## normal Ge-Ge bond near the interface between nitrided GeO2 and Ge(001), 1.1 Å into the Ge from interface 2, total charge 0, reaction: among the atoms of Ge-Ge + H2O, a step that breaks Ge-Ge and O-H and forms Ge-H and Ge-H
RPBE results
remark: one path at one site in one model; not checked against measurements
initial-state energy relative to the isolated neutral site and gas-phase H2O: 0.72 eV
FS energy referenced to the separated reactants, neutral site and gas-phase H2O: 1.69 eV

## gas-phase reaction AlMe2(NHEt) → AlMe2 + NHEt
CCSD(T)//PBE0-D3(BJ) results
remark: not checked against measurements
bond dissociation enthalpy at 298 K: 429.7 kJ mol⁻¹

## indium gallium zinc oxide in P2/m, Zn-on-In antisite defect, Ga and Zn ordered in rows, charge +1, spin 1, on the In site with 6 O at a mean 2.19 Å, about Cs symmetry, nucleus: Zn with 6 O at 2.05 to 2.24 Å, part of the defect, 2.09 Å from the atom with the most spin
HSE06 results
remark: the isotropic part lacks core polarization
isotropic hyperfine coupling constant of ⁶⁷Zn: -48.7 MHz
axial component (A∥ − A_iso)/2 of the ⁶⁷Zn hyperfine tensor: -3.51 MHz

## indium gallium oxide (amorphous, 1 In per 2 Ga), In atom (bonded to 5 O; 3.44 Å from the defect) at an O vacancy (charge +2; the missing O was bonded to 1 In and 2 Ga; nearest metals In at 1.9 Å, Ga at 2.0 Å, Ga at 2.1 Å, In at 3.3 Å and In at 3.4 Å)
LAK on r²SCAN geometries results
remark: such values missed their lab check, which had only other elements; a learned potential made the glass; includes a lasting rearrangement of the glass
¹¹⁵In NMR quadrupolar coupling parameter C_Q: -209 MHz

## zinc blende gallium monoarsenide in F-43m, P dopant on a Ga site, net spin 1 μB at charge +1 and 0 μB at charge 0, in a metastable form at charge 0
r²SCAN results
remark: the same atoms are lower as another defect; such barriers missed their lab check, and real ones can be far lower
classical electron capture barrier at charge +1 from the configuration coordinate diagram: 0.03 eV
ΔE_b for e⁻ capture (Marcus), initial charge state +1: 0.02 eV
classical activation energy for hole capture at charge 0, from the CC diagram: 0.83 eV
ΔE_b for h⁺ capture (Marcus), initial charge state 0: 0.78 eV

## the gas-phase ligand exchange Pt(CH3)2(cod) + Si2H6 → PtH(CH3)(cod) + CH3SiH2SiH3, cod: 1,5-cyclooctadiene
ωB97M-V//ωB97X-D3(BJ) results
remark: not checked against measurements; part of the path wasn't followed, so the barrier may be higher
298 K enthalpy of the transition structure for elementary step 2 of 2 on the singlet PES relative to infinitely separated reactants: 51.4 kJ mol⁻¹

## ferroelectric orthorhombic hafnium(IV) oxide, Al dopant on a Hf site, charge 0, spin 1/2, about C1 symmetry, nucleus: Hf with 7 O at 2.01 to 2.36 Å, 2.36 Å from the atom with the most spin
HSE06 results
remark: a lower, rearranged state exists; the electron may be partly the host's own
spin-up minus spin-down electron count in the atom's Voronoi cell: -0.007 electrons
d contribution to the site's PAW-sphere spin magnetisation: -0.006 electrons

## tausonite (strontium titanium trioxide), B dopant on an O site
r²SCAN with HSE06 band edges + a hydrogenic model with r²SCAN's band mass results
remark: the host's gap is unsure
(+/0) donor level above the valence band: 3.33 eV
(+/0) donor level below the conduction band: 0.00 eV

## SiCl4 on hydroxylated w-ZnO(0001) with 5.6 bridge-bonded OH per nm², coverage 0.92 per nm², intact
r²SCAN+rVV10 results
remark: the slab has an unscreened polarization field; at best metastable, as a reacted form is lower in r2SCAN+rVV10; a bond of the surface opens
distortion energy of the surface on adsorption: 1.25 eV
adsorbate contribution to the deformation energy: 2.40 eV
interaction energy of the deformed adsorbate and surface: -5.50 eV
E_ads,nl (nonlocal dispersion part of the adsorption energy): -0.45 eV
change in zero-point vibrational energy on adsorption: 0.02 eV
highest-frequency harmonic mode of the adsorbate: 719 cm^-1

## Al substituting for Si at the (114)[1-10] symmetric tilt grain boundary in C11b WSi2, substituting for Si 3.1 Å from the boundary plane, one solute atom per 0.82 nm²
r²SCAN results
remark: not checked against measurements
segregation energy relative to a substitutional site in bulk WSi2 (negative = favorable segregation): -0.02 eV

## clean (110) facet of W, reaction Hf(NEtMe)4 → C12H31HfN4* + H* (by C-H scission; Hf(NEtMe)4 = tetrakis(ethylmethylamido)hafnium) at a full inhibitor layer of butanethiol (bound by BuSH → C4H9* + S* + ½ H2; 2.7 per nm²), 1.48 nm² cell, gas at 10 Pa
transition-state theory on optB88-vdW//r²SCAN+rVV10 results
remark: not checked against measurements; the inhibitors move aside, over an unknown barrier; with estimated vibrations
decadic logarithm of the reaction probability per incident molecule at 250 °C: -7.2

## clean (0001) facet of Ru, HfCl4 adsorbed on a full inhibitor layer of butanethiol (bound by BuSH → C4H9S* + ½ H2; 5.7 per nm²), less one molecule per cell,, 1.57 nm² cell
r²SCAN+rVV10 results
shortest Hf–H distance between the molecule and an inhibitor (Hf in the molecule, H in the inhibitor): 3.49 Å
precursor Hf height above the top non-hydrogen atom of the undisturbed layer: 1.9 Å
net QTAIM (Bader) charge of the adsorbed species: -0.03 e

## aqueous [BaF(OH)(H2O)6], square antiprismatic, singlet
ωB97M-V/SMD//B3LYP-D4 with 12 explicit outer waters results
total charge on the outer waters from IAO population analysis: -0.11 e

## NiSi2 in Fm-3m, randomly placed interstitial C atoms, 12.1 per 100 lattice sites, atoms at rest, averaged over directions
r²SCAN + Kubo-Greenwood on PBEsol geometries results
remark: not checked against measurements; the lattice partly rebuilt itself on relaxing; a cell changed shape, which a film might not allow
electrical resistivity in the T → 0 limit: 261 uOhm cm
specific residual resistivity of the defects ρ_0/c: 22 μΩ cm per % of sites

## cobalt monoaluminide in Pm-3m, unsupported (110) film with a thickness of 0.8 nm, made, 4 atomic layers, with 8.9 F atoms/nm² adsorbed in an ordered layer on the top face
PBEsol results
relaxed interlayer spacing d_1,2 (layers numbered from the top): 1.998 Å
relaxed interlayer spacing d_2,3 (layers numbered from the top): 1.993 Å
relaxed interlayer spacing d_3,4 (layers numbered from the top): 2.012 Å

## trimolybdenum silicide in Pm-3n, vacancy-mediated Si self-diffusion jump, 4.23 Å jump with fractional vector 0.5, 0.5, 0.5
PBEsol results
remark: not checked against measurements
migration energy E_m: 7.20 eV

## elemental silicon-I, substitutional Co impurity
r²SCAN with HSE06 band edges results
remark: unreliable, as a larger cell changes the relaxation energy greatly; this method missed its lab check on levels
mean energy of the phonons coupled to electron capture by a center of charge +1: 37 meV

## α-gallium mononitride, gallium–nitrogen divacancy, net spin 1 μB at charge +1 and 0 μB at charge 0
HISS results
remark: such values missed their lab check
luminescence band width at 0 K for capture of an electron by the defect with charge +1: 0.45 eV
emission FWHM at 0 K for hole capture in charge state 0: 0.43 eV

## Sn atom adsorbed on free-standing defective graphene with a tetravacancy, one C and its first-neighbour shell being absent
r²SCAN+rVV10 results
remark: this method missed its lab check
E_sheet + E_free atom − E_sheet+atom at the most stable site: 2.37 eV
relative energy of the deepest site (zero: Sn atom in its bulk): 1.02 eV
energy of the lowest-energy site referenced to the adatom on the pristine sheet: -1.91 eV

## wurtzite Ga0.75Sc0.25N with Lu on 12.5% of the cation sites, stress-free, one quasi-random Ga30Sc12Lu6N48 cell
PBEsol results
remark: not checked against measurements
a-axis lattice constant: 3.346 Å
cell parameter c: 5.178 Å

## cadmium(II) telluride in F-43m, He interstitial at the (111) intrinsic stacking fault, charge 0
HSE06 on r²SCAN geometries results
remark: not checked against measurements
segregation energy at the lowest-energy site in the fault (negative = bound): -0.079 eV

## β-Si3N4 in P63/m, C on N's site next to C on Si's site, charge +1, on the N site with 3 Si at 1.73 Å, atom: C with 1 C at 1.68 Å, 1 N at 1.82 Å and 2 Si at 1.93 Å, part of the defect
r²SCAN results
ground-state q_Bader(C): -1.11 e

## OH-terminated amorphous Al2O3 (7.2 OH nm⁻²), reaction O-H* + MoCl5 → O-MoCl4* + HCl at a full inhibitor layer of pivalic acid (bound by tBuCOOH + OH* → C5H9O2* + H2O; 3.6 per nm²), less one molecule per cell,, 1.11 nm² cell, gas at 10 Pa
transition-state theory on rev-vdW-DF2//r²SCAN+rVV10 results
remark: not checked against measurements; from a constrained structure, not a true saddle; one patch of a glass that a learned potential made; the slab has a lower form; the true top may be higher; with estimated vibrations
log10 of the net turnover frequency in s⁻¹ at 250 °C, neglecting competing reactions: -7.0
log10 of the net turnover frequency in s⁻¹ at 400 °C, neglecting competing reactions: -6.0
log10 of the net turnover frequency in s⁻¹ at 550 °C, neglecting competing reactions: -5.3

## bcc Mo(110) roughened by 0.5 monolayer of its own atoms on random lattice sites, mean of 2 samples, 112 Å² surface cell
r²SCAN + Boltzmann transport results
remark: this method missed its lab check
fraction of drift momentum lost in surface scattering, 1 - p (0 if specular): 0.770
(ρ_film − ρ_0)·t/2 for a thick film with two identical surfaces, averaged over current directions: 8.12 μΩ cm nm
surface-scattering contribution to the resistivity–thickness product per surface, thick-film limit, current along [001]: 9.73 μΩ cm nm
surface-scattering contribution to the resistivity–thickness product per surface, thick-film limit, current along [1-10]: 6.50 μΩ cm nm